Within r2SCAN, AgAsTeO$_{6}$ (P$\bar{3}$1c, #163) is found to have a lattice thermal conductivity in its best direction at 300 K by the Boltzmann equation in r2SCAN of 5.81 W/(m K).
Within r2SCAN, aluminum tantalate (AlTaO$_{4}$) (Cmmm, #65) is found to have a static permittivity of 43.
SiAsTe (Pnna, #52) was studied in HSE06+D3, where its calculated least direct gap equals 1.63 eV, its density equals 4.93 g/cm³ and its energy above competing phases equals 19 meV/atom.
osarsite (OsAsS) (P2$_{1}$/c, #14) was studied in r2SCAN+rVV10, where its volume equals 16 Å³/atom.
CaSc2Hf3Pt4Sn3Bi2Te (P-4m2) was studied in r2SCAN, where its net moment equals 0.0 μB/atom.
KBaInWO6 (F-43m) was studied in r2SCAN, where its energy of formation equals -2.5 eV/atom.
Within r2SCAN+rVV10, a (100) slab of calcium telluride (CaTe) (Pm$\bar{3}$m, #221) (remark: may be polar) is found to have a surface energy of 1.5 J/m2.
the Dy$_{2}$IrAg(110) surface (Fm$\bar{3}$m, #225) was studied in r2SCAN, where its work function equals 3.4 eV.
LiTaNb$_{2}$HO$_{3}$ (P4/mmm, #123) was studied in r2SCAN, where its shear modulus equals 112 GPa and its Young's modulus equals 289 GPa.
Within r2SCAN, SrHoNiH$_{5}$ (Pbcm, #57) is found to have a volume of 11 Å³/atom.
indium monoselenide (InSe) (R3m, #160) was studied in HSE06+D3, where its calculated least direct gap equals 1.13 eV, its calculated band gap with spin-orbit coupling equals 1.10 eV, its density equals 5.72 g/cm³ and its energy above competing phases equals 7 meV/atom. When InSe (R3m) is measured, the smallest direct gap is 1.35 eV (rhombohedral), the band gap is 1.29 eV (γ) and the density is 5.59 g/cm³ (rhombohedral).
LaRh$_{3}$O$_{6}$ (C2/m, #12) (temperature: 300) was studied in r2SCAN, where its lattice thermal conductivity in its best direction at 300 K by the Boltzmann equation in r2SCAN equals 32.32 W/(m K), its mean lattice thermal conductivity with one isotope of each element at 300 K by the Boltzmann equation in r2SCAN equals 20.70 W/(m K), its share of the heat-carrying phonons' scattering that is by four-phonon collisions at 300 K by the Boltzmann equation in r2SCAN equals 3.7 %, its free path beyond which half of the heat is carried at 300 K by the Boltzmann equation in r2SCAN equals 30.4 nm, its lattice thermal conductivity along a at 300 K by the Boltzmann equation in r2SCAN equals 32.31 W/(m K) and its lattice thermal conductivity along b at 300 K by the Boltzmann equation in r2SCAN equals 22.89 W/(m K).
Within r2SCAN, Cs2ThNi6P6 (I4/mmm) is found to have a volume of 19 Å³/atom.
Within harmonic phonons in HSE06 (as a correction to r2SCAN's), zinc blende beryllium oxide is found to have a lowest optical phonon at Γ (negative if imaginary) by HSE06 of 732 cm⁻¹, a highest phonon at Γ without the LO shift by HSE06 of 732 cm⁻¹, a lowest frequency by HSE06 among the waves that double the primitive cell (negative if imaginary) of 336 cm⁻¹, a most imaginary phonon (negative, or 0 if there is none) by HSE06 of 0 cm⁻¹, a top of the phonon spectrum by HSE06 of 1112 cm⁻¹ and a mean phonon frequency by HSE06 of 637 cm⁻¹. As measured, BeO (bromellite, P63mc) has a highest zone-centre phonon of 1097 cm⁻¹ (Raman).
Within r2SCAN, scheelite-type YAsO4 (I41/a) is found to have a lattice thermal conductivity along a at 300 K by the Boltzmann equation in r2SCAN of 13.02 W/(m K), a lattice thermal conductivity along b at 300 K by the Boltzmann equation in r2SCAN of 13.02 W/(m K), a lattice thermal conductivity along c at 300 K by the Boltzmann equation in r2SCAN of 8.86 W/(m K), a free path beyond which half of the heat is carried at 300 K by the Boltzmann equation in r2SCAN of 29.3 nm, a mean lattice thermal conductivity with one isotope of each element at 300 K by the Boltzmann equation in r2SCAN of 11.64 W/(m K) and a share of the heat-carrying phonons' scattering that is by four-phonon collisions at 300 K by the Boltzmann equation in r2SCAN of 3.0 %.
Within r2SCAN, LaGaN$_{2}$ (P2$_{1}$2$_{1}$2$_{1}$, #19) is found to have a static permittivity of 26.
Within strained cells' levels (r2SCAN, without spin-orbit coupling), Zn$_{2}$Te$_{3}$O$_{8}$ (C2/c, #15) (temperature: 900, bands: hse06, carriers: electrons, doping: 19) is found to have an electrons' deformation potential of 1.6 eV.
Within strained cells' levels (r2SCAN, without spin-orbit coupling), Zn$_{2}$GeTe$_{4}$ (I$\bar{4}$, #82) (temperature: 600, bands: hse06, carriers: electrons, doping: 19) is found to have an electrons' deformation potential of 1.0 eV.
ordered MgSe$_{0.5}$S$_{0.5}$ (P4/mmm, #123) (bands: hse06, direction: slowest, kelvin: 600, field: 100, length: 50) was studied in ensemble Monte Carlo (on r2SCAN's valleys corrected by HSE06), where its drift velocity of electrons at 100 kV/cm and 600 K, in the slowest direction equals 0.48 10⁷ cm/s, its mean energy of electrons at 100 kV/cm and 600 K, in the slowest direction equals 0.119 eV, its mean velocity of electrons over their first 50 nm at 100 kV/cm and 600 K, in the slowest direction equals 0.45 10⁷ cm/s and its electron mobility along the field by Monte Carlo at 600 K, in the slowest direction equals 50 cm²/(V s).
Within r2SCAN, the (10-11) surface of TaWAs2 (P-6m2) is found to have a surface energy of 1.7 J/m2.
β-Ga2O3 (C2/m) was studied in PBEsol, Reuss's bound at 300 K, where its Reuss bulk modulus at 300 K by PBEsol equals 163.4 GPa. Experiment gives Ga2O3 (C2/m) a bulk modulus of 202 GPa (β).
Within r2SCAN, CaB3C3 (R32) is found to have a bulk modulus of 129 GPa.
InAl2Sb3 (P-4m2) was studied in r2SCAN+rVV10, where its volume equals 31 Å³/atom.
Within r2SCAN, α-germanium telluride (carriers: holes, per-atom: 0.1) is found to have a superconducting temperature with 0.1 holes per atom in r2SCAN of 1.6 K, a superconducting temperature by anisotropic theory with 0.1 holes per atom in r2SCAN of 1.8 K, an electron-phonon coupling λ with 0.1 holes per atom in r2SCAN of 0.57 and a logarithmic mean energy of the phonons that couple with 0.1 holes per atom in r2SCAN of 8.0 meV. In experiments on GeTe (R3m), the superconducting temperature is 0.3 K (1.5e+21 carriers per cm³, p-type, Ge-deficient).
Within r2SCAN, Sm9Ga4 (I4/m) is found to have a bulk modulus of 51 GPa.
Zr4N3 (P4/mmm) was studied in r2SCAN, where its density equals 6.98 g/cm³, its energy above competing phases equals 49 meV/atom, its cohesive energy equals 6.96 eV/atom and its states at Fermi level equals 0.65 per eV per atom.
Within r2SCAN, Ta$_{2}$MoC$_{3}$ (P6$_{3}$/mmc, #194) is found to have an energy of formation of -0.4 eV/atom.
Within r2SCAN, Li10Ca9La6Mg4Au16Te15 (P4/mmm) is found to have a shear modulus of 25 GPa and a Young's modulus of 65 GPa.
Within r2SCAN, HfBeGa$_{2}$ (P4/mmm, #123) is found to have a volume of 15 Å³/atom.
Li3Pt2 (R-3m) was studied in rev-vdW-DF2, where its density equals 10.33 g/cm³, its energy above competing phases equals 86 meV/atom and its states at Fermi level equals 0.34 per eV per atom.
the Cs$_{4}$GaAlBi$_{4}$(110) surface (Pnma, #62) was studied in r2SCAN, where its surface energy equals 0.2 J/m2.
Within r2SCAN, MoOF4 (I4) is found to have an energy of formation of -2.6 eV/atom. Measurements on MoOF4 (P21/c) find a formation enthalpy of -1377 kJ/mol.